Formula, Space group, System, Functional, Remark, Result, observed
CdZnGeSiAs4, "I-4, #82", -, LDA, -, DOS within ~0.4 eV of E_F 0.147 states/eV per atom; highest Γ-point phonon frequency of the simulation cell 386.4 cm⁻¹; mixing energy relative to Zn2GeSiAs4 and Cd2GeSiAs4 in the I-42m structure 4.214 meV/atom, -
Co8B3C, P422, -, MS0, -, DOS within ~0.4 eV of E_F 0.481 states/eV per atom; spin polarisation in the vicinity of the Fermi level -44.20 %; max. atomic spin moment m_s 1.361 μB, -
Pb4S3O5, "P1, #1", -, GAM, -, DOS within ~0.4 eV of E_F 0.389 states/eV per atom, -
AlB2-type MnB2, P6/mmm, -, EV93, -, DOS within ~0.4 eV of E_F 0.215 states/eV per atom; max. atomic spin moment m_s 2.642 μB, "ordered moment = 2.6 μB (for Mn, 77 K)"
CrTiZr2Hf2N6, "C2, #5", -, r2SCAN+SOC, not the ground state, DOS within ~0.4 eV of E_F 0.345 states/eV per atom; max. atomic spin moment m_s 2.563 μB; magnitude of the largest atomic orbital magnetic moment 0.019 μB, -
Si4Ge3C, "P-43m, #215", -, OFR2, -, DOS within ~0.4 eV of E_F 0.088 states/eV per atom; mixing energy relative to SiC and SiGe in the F-43m structure 254.5 meV/atom, -
Sr2AgAuCu2Si4, C222, -, HSE12s, -, DOS within ~0.4 eV of E_F 0.270 states/eV per atom; G_VRH 50.21 GPa; isotropic Young's modulus in the Voigt–Reuss–Hill (VRH) scheme 125.1 GPa; highest Γ-point phonon frequency of the simulation cell 393.6 cm⁻¹; mixing energy relative to SrAuCuSi2 and SrAgCuSi2 in the I-4m2 structure -1.168 meV/atom; ν_VRH 0.246, -
ordered NbMo0.5W0.5, "Imm2, #44", -, optB88-vdW, -, DOS within ~0.4 eV of E_F 0.695 states/eV per atom, -
Ga4InMgS8, "F-43m, #216", -3% uniaxial strain along [111], MVS, -, DOS within ~0.4 eV of E_F 0.171 states/eV per atom, -
Au2Ca2AsP, "Cm, #8", -, HSE06, -, DOS within ~0.4 eV of E_F 0.167 states/eV per atom; mixing energy relative to CaAuAs and CaAuP in the P-6m2 structure 0.053 meV/atom, -
TaB2F8, "C2/m, #12", -, rev-vdW-DF2, "doubtful: a missing or small moment may come from starting with too little spin, or none", DOS within ~0.4 eV of E_F 0.584 states/eV per atom, -
Al6Pt4RhRu, "I4/mmm, #139", -, vdW-DF3-opt1, -, DOS within ~0.4 eV of E_F 0.280 states/eV per atom, -
PtNbTa3, "Cm, #8", -, PBEsol, -, DOS within ~0.4 eV of E_F 0.777 states/eV per atom; G_VRH 81.03 GPa; isotropic Young's modulus in the Voigt–Reuss–Hill (VRH) scheme 217.0 GPa; highest Γ-point phonon frequency of the simulation cell 225.6 cm⁻¹; mixing energy relative to Ta4Pt and Nb4Pt in the I4/m structure -1.360 meV/atom; ν_VRH 0.339, -
SnY6SiC2, "Fm-3m, #225", -, PBEsol, -, DOS within ~0.4 eV of E_F 0.404 states/eV per atom, -
L10 PdAg, "P4/mmm, #123", 1 + 1 superlattice, PBEsol, -, DOS within ~0.4 eV of E_F 0.615 states/eV per atom; unscreened plasma energy averaged over polarisation directions 6.884 eV; in-plane Drude plasma frequency 7.088 eV; c-axis Drude plasma frequency 6.459 eV; direction-averaged resistivity scaling figure of merit (ρ_0λ) 9.087 10⁻¹⁶ Ω m²; ρλ figure of merit for basal-plane transport 8.202 10⁻¹⁶ Ω m², -
Ta3Ti3C2N4, "P3m1, #156", on the lattice of Ti3V3C2N4, WC, -, DOS within ~0.4 eV of E_F 0.329 states/eV per atom, -
Mg2B3, "C2/m, #12", -, HSE06, doubtful: it relaxed to a cell whose proportions differ from the given one's by over 8%, DOS within ~0.4 eV of E_F 0.261 states/eV per atom; highest Γ-point phonon frequency of the simulation cell 1364 cm⁻¹, -
Pt4Ir, "I4/m, #87", -, r²SCAN, -, DOS within ~0.4 eV of E_F 1.334 states/eV per atom; highest Γ-point phonon frequency of the simulation cell 192.0 cm⁻¹, -
SiTe2, "Fd-3m, #227", -, WC+SOC, doubtful, DOS within ~0.4 eV of E_F 0.593 states/eV per atom, -
Mn6Ta3ZrHf2, "Cmmm, #65", -, optB86b-vdW, -, DOS within ~0.4 eV of E_F 0.894 states/eV per atom; spin polarisation in the vicinity of the Fermi level -16.81 %; max. atomic spin moment m_s 0.264 μB, -
NbV3Ni8, Immm, +0.5% biaxial strain in the (001) plane, HSE06, -, DOS within ~0.4 eV of E_F 0.366 states/eV per atom; strain energy 0.846 meV/atom; average in-plane stress (σ_xx + σ_yy)/2 (tensile > 0) 2.254 GPa, -
Ti2CoAl3, P4/mmm, -, PBEsol, -, DOS within ~0.4 eV of E_F 0.759 states/eV per atom, -
FrPdH2, Cmcm, -, HSE06, -, DOS within ~0.4 eV of E_F 0.155 states/eV per atom, -
Y6P3TeS2, "C2/m, #12", +3.38% shear strain between [100] and [010], PBEsol, -, DOS within ~0.4 eV of E_F 0.332 states/eV per atom; strain energy 4.805 meV/atom; shearing stress 2.009 GPa, -
Ni6YP4, "P-6m2, #187", -, TPSS, -, DOS within ~0.4 eV of E_F 0.520 states/eV per atom, -
Sn2S3, "C2/m, #12", -, r²SCAN, -, DOS within ~0.4 eV of E_F 0.309 states/eV per atom, -
Mo4CaBaO8, "Amm2, #38", -, r2SCAN+SOC, -, DOS within ~0.4 eV of E_F 0.303 states/eV per atom, -
SnMo3S7Te, "P3m1, #156", -, PBEsol, -, DOS within ~0.4 eV of E_F 0.102 states/eV per atom, -
VMo2TaS8, Pmm2, +4.5% shear strain between [010] and [100], mBEEF, -, DOS within ~0.4 eV of E_F 0.460 states/eV per atom, -
Cu4Cd4As3P, "I4mm, #107", on the lattice of Mg4Cu4As3P, vdW-DF3-opt2, -, DOS within ~0.4 eV of E_F 0.265 states/eV per atom, -
HfScTa2Ga2, Imma, -, WC, -, DOS within ~0.4 eV of E_F 0.786 states/eV per atom, -
Ni2Pt2Fe, "C2/m, #12", -, r²SCAN, -, DOS within ~0.4 eV of E_F 1.005 states/eV per atom; spin polarisation in the vicinity of the Fermi level -53.37 %; max. atomic spin moment m_s 3.123 μB, -